Q: What does DFT (LDA) give for VNi2Al(110) surface (P4/mmm, #123) (7.5 Å film) (remark: doubtful: it includes the strain energy of another functional's geometry)?
A: The specific surface energy is 2.4 J m⁻².

Q: What does DFT-PBEsol give for CaAs2(010) surface (Pnma, #62) (7.6 Å film)?
A: The specific surface energy is 0.6 J m⁻².

Q: What does EAM (force field) give for Fe2PtPdNi2(101) surface (P4/mmm, #123) (10.2 Å film)?
A: The specific surface energy is 2.1 J m⁻².

Task: estimate the TM result for CdSnZnO3(010) surface (P21/m, #11) (6.6 Å film) (remark: doubtful: it includes the strain energy of another functional's geometry).
Answer: specific surface energy 0.8 J m⁻²

Task: estimate the DFT-HSE06 result for LaIrAl2(11-20) surface (R3m, #160) (8.7 Å film) (remark: doubtful: it includes the strain energy of another functional's geometry).
Answer: specific surface energy 1.3 J m⁻²

Task: estimate the MACE-MPA-0 (machine-learned potential) result for Hf3Se(110) surface (I-4, #82) (15.3 Å film).
Answer: specific surface energy 1.2 J m⁻²

Task: estimate the r2SCAN+rVV10 result for K2CuVS4(100) surface (Fddd, #70) (4.0 Å film) (remark: doubtful: it includes the strain energy of another functional's geometry).
Answer: specific surface energy 1.0 J m⁻²

Q: What does mBEEF give for Ba4SbBr5(010) surface (C2/m, #12) (9.8 Å film) (remark: doubtful: it includes the strain energy of another functional's geometry)?
A: The specific surface energy is 0.4 J m⁻².

Q: What does DFT-r2SCAN give for the (11-20) surface of Ru2NiCu5 (P3m1) (5.1 Å film)?
A: The specific surface energy is 2.2 J m⁻².

Q: What does DFT-PBEsol give for the (110) surface of V2In (I4/mmm) (6.7 Å film)?
A: The specific surface energy is 2.0 J m⁻².

Q: What does DFT-HSE06 give for the (100) surface of Al2S3 (C2/m) (7.4 Å film)?
A: The specific surface energy is 0.1 J m⁻².

Q: What does DFT-PBEsol give for the (100) surface of Ba4AsBr5 (Immm) (7.3 Å film)?
A: The specific surface energy is 0.5 J m⁻².

Task: estimate the DFT-PBEsol result for BaAgF5(001) surface (P-1, #2) (7.6 Å film).
Answer: specific surface energy 0.2 J m⁻²

Task: estimate the r2SCAN+SOC result for Ba3Ga2Si4(001) surface (C2/m, #12) (8.8 Å film) (remark: doubtful: it includes the strain energy of another functional's geometry).
Answer: specific surface energy 0.6 J m⁻²

Q: What does optPBE-vdW give for the (001) surface of W3GaAl3Ge2 (C2) (13.3 Å film) (remark: doubtful: it includes the strain energy of another functional's geometry)?
A: The specific surface energy is 1.9 J m⁻².

Task: estimate the OFR2 result for ε-Au3In(001) surface (15.4 Å film) (remark: doubtful: it includes the strain energy of another functional's geometry).
Answer: specific surface energy 0.7 J m⁻²

Q: What does DFT-r2SCAN give for a (001)-oriented surface of tungsten digermanide (WGe2) (Pnma, #62) (12.8 Å film)?
A: The specific surface energy is 2.6 J m⁻².

Q: What does DFT (LDA) give for the (001) surface of Zr5S2 (C2/c) (15.9 Å film) (remark: doubtful: it includes the strain energy of another functional's geometry)?
A: The specific surface energy is 1.9 J m⁻².

Task: estimate the SevenNet-l3i5 (machine-learned potential) result for CeTi2O6(11-20) surface (P-31m, #162) (10.1 Å film).
Answer: specific surface energy 0.9 J m⁻²

Q: What does DFT-PBEsol give for PbCd2SeTe2(010) surface (Cm, #8) (4.5 Å film)?
A: The specific surface energy is 0.2 J m⁻².

Q: What does DFT-r2SCAN give for the (100) surface of AuSn5P4 (I4/mmm) (7.8 Å film)?
A: The specific surface energy is 0.5 J m⁻².

Task: estimate the EAM (force field) result for the (101) surface of Pd3Al (I4/mcm) (8.9 Å film) (remark: doubtful).
Answer: specific surface energy 1.4 J m⁻²

Task: estimate the DFT-PBEsol result for CaAu4Ag2(101) surface (I4/mmm, #139) (12.8 Å film).
Answer: specific surface energy 1.0 J m⁻²

Q: What does DFT-PBEsol give for CdHg2Zn2Te5(100) surface (C2, #5) (15.0 Å film)?
A: The specific surface energy is 0.5 J m⁻².